Relaxed structures from a DFT study of interstitial Mg at the perfect screw dislocation in BN (F-43m)

They can include metastable forms and reference structures, such as a clean host or a free molecule. Learned potentials proposed many of the starting structures, and made any amorphous part.

The defect in the perfect supercell (B288MgN288, charge -1, net moment 1 μB), relaxed in r2SCAN:
577
Lattice="13.2641 -12.5055 0 13.2641 12.5055 0 0 0 10.2107" pbc="T T T"
N 13.256 -10.94 0.001
B 14.726 -10.422 0.001
N 14.719 -8.86 0.002
N 10.311 -8.846 0.002
B 11.781 -8.331 0.001
B 16.187 -8.341 0.002
N 7.368 -6.762 -0.001
N 11.777 -6.769 0.001
N 16.164 -6.778 0.007
B 13.247 -6.252 0.002
B 17.617 -6.253 0.013
B 8.839 -6.243 0
N 8.839 -4.682 -0.001
N 13.247 -4.69 0.002
N 17.605 -4.684 0.031
B 10.31 -4.164 -0.001
B 14.716 -4.168 0.005
B 19.074 -4.164 0.009
N 14.727 -2.605 0.002
N 19.137 -2.583 0.007
N 23.566 -2.601 0.011
B 16.203 -2.081 0.004
B 20.62 -2.002 0.011
N 2.944 -0.517 -0.001
N 16.208 -0.516 0.002
N 25.05 -0.515 0.003
N 20.608 -0.449 0.031
B 17.683 0.01 0.004
B 22.102 0.033 0.007
B 26.521 0 0.001
N 4.414 1.567 0
N 17.685 1.575 0.001
N 22.103 1.59 0.005
B 19.156 2.104 0.004
B 23.577 2.099 0.002
N 5.879 3.655 0.001
N 19.159 3.664 0
B 7.384 4.224 -0.001
B 20.631 4.183 0.001
N 7.073 5.809 0.048
B 8.283 6.609 0.041
B 10.292 8.308 0.043
B 11.776 10.418 0.002
N 8.806 7.897 0.244
B 12.519 -10.419 1.278
N 12.515 -8.855 1.278
N 16.927 -8.859 1.28
B 9.574 -8.327 1.278
B 13.985 -8.337 1.279
N 9.573 -6.765 1.277
N 13.977 -6.774 1.282
N 18.327 -6.766 1.32
B 15.441 -6.252 1.287
B 6.633 -6.241 1.275
B 11.044 -6.248 1.277
B 19.754 -6.213 1.33
N 6.633 -4.679 1.274
N 11.044 -4.687 1.277
N 15.439 -4.688 1.29
N 19.823 -4.647 1.321
B 8.103 -4.16 1.275
B 12.516 -4.169 1.278
B 16.905 -4.164 1.295
N 3.686 -2.598 1.274
N 8.104 -2.599 1.274
N 12.522 -2.609 1.276
N 16.93 -2.597 1.286
N 21.337 -2.535 1.321
B 5.158 -2.075 1.274
B 9.578 -2.081 1.273
B 13.996 -2.086 1.277
B 18.41 -2.07 1.285
B 22.829 -2.069 1.288
N 0.733 -0.519 1.277
N 5.157 -0.513 1.275
N 9.582 -0.522 1.272
N 14.003 -0.525 1.274
N 18.412 -0.503 1.286
N 22.838 -0.502 1.283
B 2.205 0.003 1.276
B 6.632 0.011 1.273
B 11.061 -0.011 1.273
B 15.476 0.001 1.276
B 19.884 0.039 1.292
B 24.311 0.006 1.278
N 11.071 1.539 1.272
N 2.202 1.564 1.277
N 6.633 1.572 1.273
N 15.481 1.564 1.274
N 19.887 1.595 1.288
N 24.312 1.572 1.278
B 3.675 2.087 1.276
B 8.11 2.096 1.268
B 12.543 2.071 1.27
B 16.952 2.091 1.276
B 21.365 2.103 1.282
N 12.557 3.632 1.27
N 8.116 3.663 1.274
N 16.957 3.655 1.274
N 21.367 3.664 1.279
B 9.627 4.12 1.276
B 5.134 4.175 1.283
B 14.023 4.164 1.271
B 18.426 4.181 1.276
N 9.755 5.641 1.336
N 14.034 5.729 1.272
N 18.428 5.743 1.274
B 11.14 6.235 1.294
B 15.493 6.256 1.272
N 11.08 7.805 1.29
N 15.486 7.821 1.272
B 12.539 8.334 1.277
B 16.953 8.345 1.273
N 12.528 9.901 1.277
B 13.998 10.423 1.275
B 21.316 -4.076 1.372
N 7.369 -0.515 2.549
N 11.796 -0.532 2.549
B 8.845 0.003 2.547
B 13.269 -0.007 2.549
N 8.85 1.562 2.545
N 13.277 1.553 2.547
B 5.895 2.095 2.55
B 14.749 2.081 2.548
N 14.757 3.645 2.547
B 11.823 4.149 2.548
B 7.371 4.179 2.545
B 16.224 4.173 2.549
N 7.357 5.743 2.542
N 16.229 5.737 2.548
B 8.862 6.256 2.532
B 17.694 6.263 2.55
N 13.286 7.815 2.55
N 17.692 7.826 2.549
B 14.749 8.341 2.549
N 13.256 -10.94 2.554
B 14.729 -10.42 2.554
N 10.309 -8.851 2.554
N 14.723 -8.858 2.556
B 11.78 -8.334 2.555
B 16.193 -8.335 2.559
N 7.368 -6.762 2.552
N 11.777 -6.771 2.555
N 16.171 -6.772 2.57
B 13.246 -6.252 2.557
B 8.838 -6.244 2.553
B 17.632 -6.246 2.581
N 8.838 -4.682 2.552
N 13.246 -4.69 2.557
N 17.645 -4.678 2.576
B 5.897 -4.158 2.55
B 10.309 -4.165 2.552
B 14.717 -4.168 2.561
B 19.12 -4.144 2.58
N 5.896 -2.596 2.55
N 10.313 -2.605 2.55
N 14.727 -2.605 2.557
N 19.137 -2.58 2.575
N 23.578 -2.601 2.558
B 2.948 -2.077 2.551
B 7.368 -2.076 2.55
B 11.789 -2.088 2.551
B 16.203 -2.079 2.559
B 20.614 -2.044 2.58
N 2.946 -0.515 2.552
N 16.207 -0.516 2.556
N 20.619 -0.487 2.573
N 25.05 -0.518 2.554
B 4.42 0.008 2.551
B 17.681 0.009 2.559
B 22.099 0.014 2.561
B 26.522 0.001 2.553
N 4.418 1.569 2.552
N 17.685 1.574 2.555
N 22.101 1.578 2.557
B 10.336 2.06 2.551
B 19.156 2.103 2.559
B 23.574 2.091 2.555
N 10.353 3.6 2.556
N 5.889 3.656 2.551
N 19.159 3.664 2.555
B 20.631 4.182 2.554
N 11.857 5.718 2.56
B 13.304 6.247 2.554
N 8.834 7.833 2.592
B 10.319 8.335 2.559
N 14.742 9.905 2.551
B 11.787 10.421 2.553
B 12.519 -10.419 3.83
N 12.516 -8.856 3.831
N 16.939 -8.854 3.831
B 9.573 -8.33 3.83
B 13.987 -8.336 3.832
N 9.572 -6.767 3.829
N 13.979 -6.773 3.835
N 18.407 -6.768 3.839
B 15.449 -6.251 3.84
B 6.633 -6.241 3.828
B 11.042 -6.249 3.83
B 19.893 -6.243 3.837
N 6.633 -4.679 3.827
N 11.042 -4.687 3.829
N 15.451 -4.686 3.838
N 19.881 -4.68 3.845
B 8.103 -4.16 3.827
B 12.514 -4.169 3.83
B 16.927 -4.162 3.843
B 21.37 -4.167 3.842
N 3.687 -2.597 3.827
N 8.104 -2.599 3.827
N 12.521 -2.61 3.828
N 16.934 -2.597 3.84
N 21.361 -2.591 3.847
B 5.159 -2.075 3.827
B 9.578 -2.082 3.826
B 13.996 -2.086 3.83
B 18.411 -2.072 3.845
B 22.838 -2.082 3.837
N 0.735 -0.518 3.829
N 5.158 -0.513 3.827
N 9.582 -0.523 3.824
N 14.002 -0.525 3.827
N 18.414 -0.507 3.84
N 22.839 -0.513 3.834
B 2.207 0.005 3.829
B 6.632 0.008 3.826
B 11.061 -0.013 3.824
B 15.475 0.001 3.829
B 19.889 0.018 3.842
B 24.312 0.002 3.832
N 11.071 1.538 3.821
N 2.205 1.567 3.829
N 6.633 1.569 3.825
N 15.482 1.564 3.826
N 19.891 1.583 3.836
N 24.311 1.568 3.831
B 3.68 2.09 3.829
B 8.111 2.088 3.821
B 12.544 2.069 3.821
B 16.952 2.091 3.829
B 21.365 2.096 3.833
N 8.113 3.648 3.819
N 12.556 3.63 3.819
N 16.958 3.655 3.826
N 21.366 3.66 3.83
B 9.599 4.15 3.809
B 5.153 4.176 3.832
B 14.025 4.162 3.821
B 18.426 4.182 3.828
N 9.599 5.718 3.8
N 14.037 5.728 3.823
N 18.429 5.744 3.826
B 11.082 6.243 3.812
B 15.497 6.256 3.824
N 11.072 7.81 3.82
N 15.492 7.821 3.824
B 12.543 8.335 3.822
B 16.956 8.346 3.825
N 12.531 9.901 3.827
B 14.002 10.424 3.827
N 13.258 -10.94 5.106
B 14.731 -10.419 5.106
N 10.309 -8.852 5.106
N 14.727 -8.856 5.106
B 11.779 -8.334 5.106
B 16.202 -8.333 5.108
N 7.368 -6.762 5.104
N 11.775 -6.771 5.106
N 16.194 -6.772 5.11
B 13.245 -6.252 5.107
B 8.838 -6.244 5.105
B 17.676 -6.248 5.114
N 8.838 -4.683 5.104
N 13.245 -4.69 5.105
N 17.667 -4.685 5.114
B 5.897 -4.158 5.104
B 10.309 -4.165 5.104
B 14.716 -4.167 5.107
B 19.153 -4.166 5.123
N 5.895 -2.596 5.103
N 10.313 -2.605 5.103
N 14.726 -2.604 5.107
N 19.151 -2.598 5.121
N 23.584 -2.607 5.106
B 2.948 -2.077 5.103
B 7.368 -2.076 5.103
B 11.789 -2.09 5.102
B 16.203 -2.079 5.111
B 20.63 -2.081 5.125
N 2.946 -0.515 5.104
N 7.369 -0.516 5.102
N 11.796 -0.536 5.099
N 16.207 -0.515 5.107
N 20.626 -0.507 5.114
N 25.051 -0.519 5.106
B 4.42 0.008 5.104
B 8.845 0.001 5.1
B 13.27 -0.009 5.101
B 17.681 0.009 5.11
B 22.101 0.006 5.112
B 26.523 0.001 5.106
N 4.418 1.569 5.104
N 8.849 1.559 5.096
N 13.279 1.551 5.096
N 17.685 1.575 5.106
N 22.102 1.574 5.108
B 5.896 2.091 5.104
B 10.333 2.064 5.088
B 14.75 2.08 5.1
B 19.156 2.103 5.106
B 23.574 2.089 5.107
N 10.342 3.618 5.076
N 14.759 3.643 5.096
N 5.894 3.651 5.104
N 19.159 3.665 5.104
B 7.376 4.17 5.101
B 11.816 4.151 5.084
B 16.226 4.173 5.1
B 20.631 4.182 5.105
N 7.374 5.73 5.104
N 11.826 5.715 5.078
N 16.234 5.737 5.099
B 8.864 6.234 5.078
B 13.296 6.248 5.089
B 17.696 6.263 5.102
N 8.853 7.808 5.071
N 13.293 7.814 5.091
N 17.692 7.826 5.103
B 10.334 8.329 5.093
B 14.753 8.34 5.098
N 14.743 9.905 5.103
B 11.79 10.419 5.106
B 9.61 4.129 6.344
N 9.625 5.67 6.315
B 11.1 6.232 6.344
N 11.115 7.804 6.346
B 12.519 -10.419 6.382
N 12.516 -8.855 6.382
N 16.938 -8.856 6.382
B 9.574 -8.328 6.382
B 13.987 -8.336 6.381
N 9.572 -6.765 6.381
N 13.979 -6.774 6.38
N 18.409 -6.773 6.387
B 15.447 -6.253 6.379
B 6.633 -6.241 6.38
B 11.042 -6.248 6.381
N 6.632 -4.679 6.38
N 11.043 -4.687 6.381
N 15.442 -4.688 6.377
N 19.892 -4.694 6.396
B 8.103 -4.16 6.38
B 12.515 -4.169 6.381
B 16.912 -4.166 6.379
B 21.409 -4.207 6.356
N 3.686 -2.598 6.38
N 8.104 -2.599 6.38
N 12.522 -2.61 6.38
N 16.933 -2.598 6.384
N 21.374 -2.604 6.399
B 5.158 -2.075 6.38
B 9.578 -2.082 6.379
B 13.996 -2.086 6.381
B 18.416 -2.076 6.392
B 22.842 -2.087 6.391
N 0.735 -0.518 6.381
N 5.157 -0.515 6.38
N 9.582 -0.525 6.376
N 14.002 -0.525 6.379
N 18.414 -0.506 6.384
N 22.84 -0.512 6.386
B 2.207 0.004 6.381
B 6.632 0.007 6.379
B 11.062 -0.015 6.37
B 15.476 0.001 6.381
B 19.887 0.032 6.38
B 24.312 0.002 6.385
N 11.073 1.532 6.36
N 2.205 1.566 6.381
N 6.632 1.566 6.378
N 15.482 1.564 6.378
N 19.888 1.591 6.377
N 24.312 1.569 6.383
B 3.68 2.089 6.382
B 8.111 2.085 6.376
B 12.544 2.068 6.366
B 16.953 2.091 6.38
B 21.365 2.101 6.381
N 8.115 3.641 6.371
N 12.559 3.628 6.358
N 16.958 3.655 6.378
N 21.366 3.663 6.381
B 5.154 4.173 6.385
B 14.026 4.163 6.366
B 18.426 4.181 6.38
N 14.042 5.728 6.36
N 18.429 5.744 6.379
B 6.638 6.254 6.398
B 15.498 6.256 6.37
N 15.488 7.821 6.377
B 12.554 8.332 6.364
B 16.954 8.346 6.379
N 12.533 9.901 6.379
B 14 10.424 6.38
N 8.993 7.694 7.457
B 17.63 -6.258 7.649
N 17.612 -4.686 7.637
N 20.613 -0.456 7.64
N 8.85 1.556 7.649
N 13.277 1.553 7.648
B 10.341 2.046 7.628
N 10.364 3.57 7.602
N 14.756 3.645 7.648
B 11.831 4.141 7.625
N 11.884 5.714 7.601
B 8.93 6.205 7.591
B 13.314 6.247 7.628
B 10.349 8.298 7.614
N 13.257 -10.94 7.658
B 14.728 -10.421 7.658
N 14.721 -8.86 7.657
N 10.311 -8.847 7.658
B 11.781 -8.332 7.658
B 16.191 -8.34 7.657
N 7.368 -6.762 7.657
N 11.777 -6.77 7.658
N 16.169 -6.778 7.651
B 13.247 -6.252 7.657
B 8.838 -6.244 7.657
N 8.838 -4.682 7.657
N 13.247 -4.69 7.658
B 5.896 -4.158 7.656
B 10.31 -4.164 7.657
B 14.717 -4.168 7.657
B 19.085 -4.175 7.668
N 5.895 -2.597 7.656
N 10.313 -2.605 7.656
N 14.727 -2.605 7.659
N 19.143 -2.589 7.669
N 23.576 -2.607 7.659
B 2.946 -2.078 7.657
B 7.367 -2.076 7.656
B 11.789 -2.088 7.655
B 16.203 -2.081 7.66
B 20.629 -2.01 7.676
N 2.945 -0.517 7.657
N 7.368 -0.517 7.655
N 11.796 -0.533 7.651
N 16.208 -0.516 7.659
N 25.053 -0.516 7.659
B 4.419 0.007 7.657
B 8.844 0.001 7.653
B 13.269 -0.007 7.653
B 17.683 0.009 7.66
B 22.104 0.028 7.659
B 26.522 0 7.658
N 4.416 1.566 7.657
N 17.686 1.575 7.658
N 22.104 1.588 7.658
B 5.894 2.092 7.657
B 14.748 2.082 7.652
B 19.157 2.103 7.657
B 23.577 2.097 7.659
N 5.887 3.648 7.658
N 19.16 3.664 7.657
B 7.375 4.175 7.659
B 16.224 4.173 7.652
B 20.631 4.182 7.657
N 7.374 5.73 7.679
N 16.229 5.737 7.651
B 17.694 6.263 7.655
N 13.283 7.814 7.651
N 17.691 7.825 7.656
B 14.745 8.341 7.655
N 14.739 9.904 7.657
B 11.781 10.417 7.66
N 9.829 5.589 8.734
Mg 21.321 -4.107 8.836
B 12.522 -10.413 8.935
N 12.518 -8.852 8.935
N 16.92 -8.87 8.934
B 9.575 -8.326 8.935
B 13.986 -8.336 8.935
N 9.573 -6.765 8.934
N 13.978 -6.774 8.935
N 18.317 -6.808 8.92
B 15.443 -6.253 8.934
B 6.633 -6.241 8.933
B 11.044 -6.247 8.934
B 19.73 -6.237 8.929
N 19.613 -4.752 8.941
N 6.632 -4.679 8.933
N 11.044 -4.686 8.934
N 15.441 -4.689 8.936
B 8.103 -4.16 8.933
B 12.516 -4.168 8.934
B 16.908 -4.166 8.938
N 3.685 -2.598 8.933
N 8.104 -2.599 8.932
N 12.522 -2.609 8.933
N 16.931 -2.599 8.939
B 5.157 -2.075 8.933
B 9.578 -2.081 8.932
B 13.996 -2.086 8.934
B 18.412 -2.073 8.941
B 22.828 -2.023 8.944
N 0.731 -0.521 8.934
N 5.157 -0.514 8.933
N 9.582 -0.523 8.93
N 14.002 -0.525 8.932
N 18.415 -0.503 8.938
N 22.866 -0.462 8.939
B 2.203 0.001 8.934
B 6.632 0.01 8.933
B 11.062 -0.012 8.926
B 15.476 0.001 8.934
B 19.886 0.036 8.94
B 24.32 0.024 8.936
N 11.072 1.535 8.919
N 2.199 1.561 8.934
N 6.632 1.57 8.933
N 15.481 1.564 8.931
N 19.89 1.592 8.936
N 24.32 1.584 8.936
B 3.671 2.082 8.934
B 8.109 2.093 8.927
B 12.543 2.07 8.922
B 16.952 2.091 8.933
B 21.366 2.104 8.936
N 12.558 3.631 8.915
N 8.118 3.655 8.917
N 16.957 3.655 8.931
N 21.367 3.664 8.935
B 9.647 4.096 8.876
B 5.124 4.159 8.934
B 14.023 4.164 8.922
B 18.425 4.181 8.933
N 14.036 5.728 8.921
N 18.428 5.743 8.932
B 11.167 6.219 8.864
B 15.493 6.256 8.927
N 11.052 7.788 8.931
N 15.486 7.821 8.931
B 12.524 8.33 8.935
B 16.952 8.345 8.932
N 12.522 9.896 8.935
B 13.995 10.42 8.934
N 21.358 -2.309 8.953
B 9.336 5.646 10.087
B 5.896 -4.158 10.209
N 5.895 -2.596 10.209
N 10.313 -2.604 10.209
B 2.946 -2.079 10.209
B 7.368 -2.075 10.208
B 11.789 -2.088 10.209
N 7.369 -0.515 10.208
N 11.795 -0.531 10.206
B 4.418 0.008 10.21
B 8.845 0.005 10.206
B 13.269 -0.006 10.207
N 8.851 1.564 10.204
N 13.276 1.555 10.204
B 5.891 2.099 10.209
B 10.346 2.054 10.199
B 14.747 2.083 10.206
N 10.379 3.585 10.193
N 14.755 3.646 10.204
B 11.834 4.141 10.196
B 16.223 4.173 10.206
N 11.858 5.71 10.195
N 16.228 5.737 10.206
B 13.301 6.245 10.201
B 17.693 6.262 10.208
N 13.278 7.813 10.207
N 17.691 7.825 10.208
B 14.743 8.34 10.206
N 14.738 9.903 10.209
